Calculated properties

- orthorhombic SnPb3SSe3 (space group Pmm2), chlorine replacing selenium (site 2 of 3), on 1 of 12 sublattice sites: BEEF-vdW (remark: doubtful: the cells may differ in a second way, such as a distortion that only some of them made, so their differences needn't come from the stated change) substitution energy -0.52 eV